Simulation summary

IrRhPt6 (space group P-6m2), neutral O interstitial, 24-atom cell | GGA-PBEsol | DOS within ~0.4 eV of EF: 1.390 states/eV per atom
C16 RhZr₂, neutral vacant Rh site, supercell size: 24 atoms | GGA-PBEsol | DOS within ~0.4 eV of EF: 1.286 states/eV per atom
LaYNi2C4 (space group Pmm2), neutral La-on-Y antisite, 32-atom cell | r²SCAN | DOS within ~0.4 eV of EF: 0.333 states/eV per atom
AlLiSi (space group P4/nmm), neutral Si-on-Al antisite defect, supercell size: 24 atoms | GGA-PBEsol | DOS within ~0.4 eV of EF: 0.189 states/eV per atom
Sn₃WS₈ (space group R-3m), neutral vacant S site (next to 3 Sn), supercell size: 24 atoms | GGA-PBE (remark: doubtful: the average over energy may be far from the value at the Fermi level itself, and can even change the other way) | DOS within ~0.4 eV of EF: 0.063 states/eV per atom
NbPBr (space group P-6m2), neutral vacant Nb site (next to 6 Br), biaxial ε∥ = -0.75% on (0001), 24 atoms/cell | PBE+D3(BJ) | DOS within ~0.4 eV of EF: 0.607 states/eV per atom
Ta₅Si₃ (space group Fmmm) | LDA | DOS within ~0.4 eV of EF: 0.378 states/eV per atom
Mo₂TaTiSi₈ (space group C222), Ga dopant on a Si site (next to 3 Mo, 5 Si, 1 Ta and 1 Ti), 12.5% Ga substitution | LAK | DOS within ~0.4 eV of EF: 0.321 states/eV per atom
r-Al₂Ti, Zn dopant on an Al site (next to 6 Al and 6 Ti), 1 out of 16 | LDA | DOS within ~0.4 eV of EF: 0.450 states/eV per atom
Hf2TiIrSi4 (space group Pm), Zr substituting for Hf (site 1 of 2), 12.5% Zr | r²SCAN+rVV10 | DOS within ~0.4 eV of EF: 0.432 states/eV per atom
MoTaS₂Te₂ (space group P-6m2), neutral Te-on-Ta antisite defect, supercell size: 24 atoms | GGA-PBE (remark: doubtful) | DOS within ~0.4 eV of EF: 0.377 states/eV per atom
Si2CGe (space group P3m1), B substituting for C (site 2 of 2), 12.5% B | LAK (remark: doubtful) | DOS within ~0.4 eV of EF: 0.066 states/eV per atom
SnReS4 (space group P-6m2) | LDA | DOS within ~0.4 eV of EF: 0.353 states/eV per atom
ZnNaSb (space group P4/nmm), Ga dopant on a Zn site, 1 out of 8 | LDA | DOS within ~0.4 eV of EF: 0.117 states/eV per atom
rutile VO₂ (space group P4₂/mnm) | GGA-PBEsol | DOS within ~0.4 eV of EF: 0.538 states/eV per atom | spin polarization near the Fermi level: 71.45 % | highest spin magnetic moment among all atomic sites: 0.800 μ_B
PbSiGe2 (space group P-4m2) | GGA-PBE | DOS within ~0.4 eV of EF: 0.137 states/eV per atom | max. Γ phonon freq. (computed cell): 342.5 cm-1 | mixing enthalpy with respect to F-43m SiGe and F-43m PbGe: 76.88 meV per atom
MoRu2Al (space group Fm-3m), Ga substituting for Al, 1 in 8 | GGA-PBE | DOS within ~0.4 eV of EF: 0.784 states/eV per atom
CsCl-type PdLi, Pt dopant on a Pd site, 1 out of 16 | RPBE | DOS within ~0.4 eV of EF: 0.324 states/eV per atom
Al₃Cu₂ (space group P-3m1) | RPBE | DOS within ~0.4 eV of EF: 0.283 states/eV per atom
Nb₂Ta₃C₅ (space group C2/m), neutral N interstitial defect, supercell size: 30 atoms | GGA-PBEsol | DOS within ~0.4 eV of EF: 0.311 states/eV per atom
Au2Bi (space group Fd-3m), Ga substituting for Bi, 1 in 8 | GGA-PBE (remark: doubtful) | DOS within ~0.4 eV of EF: 0.280 states/eV per atom
GeSi2C2Sn (space group I-4m2) | GGA-PBEsol | DOS within ~0.4 eV of EF: 0.177 states/eV per atom
WC-type NbN (space group P-6m2), neutral O interstitial defect, supercell size: 36 atoms | LAK | DOS within ~0.4 eV of EF: 0.065 states/eV per atom
Ga₂CO (space group Cm) | PBE+D3(BJ) | DOS within ~0.4 eV of EF: 0.113 states/eV per atom
Mo₃TiC₂N₂ (space group P-3m1), P dopant on a C site, 12.5% P substitution | LDA | DOS within ~0.4 eV of EF: 0.353 states/eV per atom
Fe (space group I4/mmm), neutral H interstitial defect, supercell size: 32 atoms | GGA-PBE | DOS within ~0.4 eV of EF: 1.249 states/eV per atom | spin polarization near the Fermi level: 1.44 % | total magnetic moment per cell: 0.538 μ_B | highest spin magnetic moment among all atomic sites: 1.709 μ_B
alpha-Ge, substitutional B impurity, 1 out of 32 | r²SCAN | DOS within ~0.4 eV of EF: 0.132 states/eV per atom
B2 CoAl (space group Pm-3m) | GGA-PBEsol (remark: doubtful: the average over energy may be far from the value at the Fermi level itself, and can even change the other way) | DOS within ~0.4 eV of EF: 0.456 states/eV per atom
LuTe₂ (space group P4/nmm) | GGA-PBEsol (remark: doubtful) | DOS within ~0.4 eV of EF: 0.149 states/eV per atom
NbSSe (space group Pm), Bi dopant on a Nb site (next to 2 S and 4 Se), 12.5% Bi substitution | vdW-DF-cx | DOS within ~0.4 eV of EF: 0.510 states/eV per atom
IrWO₄ (space group I4₁md), neutral vacant Ir site, supercell size: 24 atoms | GGA-PBEsol | DOS within ~0.4 eV of EF: 0.293 states/eV per atom
Al₆SiGe (space group P-6m2), Zn dopant on a Ge site, 16.7% Zn substitution | PBE+D3 | DOS within ~0.4 eV of EF: 0.393 states/eV per atom